Task: estimate the DFT-HSE06 result for the hydrogen-decorated oxygen vacancy close to the a-Al₂O₃/bixbyite-In₂O₃(001) interface (distance from interface 1 into the amorphous Al₂O₃: 5.2 Å) (remark: one site in one model; shallow levels aren't counted; the passivant doesn't stay bonded at the defect; includes a wider rearrangement of the stack).
Answer: charge state stable throughout the bixbyite In₂O₃ bandgap 3 e